Calculated properties

DFT (r2SCAN) gives Hf at the Σ5 (001) twist grain boundary in bcc Mo (substituting for Mo 1.7 Å from the boundary plane, one solute atom per 0.99 nm²) (remark: this method missed its lab check) a solute segregation energy, referenced to a substitutional site in bulk Mo (negative values favour segregation) of -0.17 eV.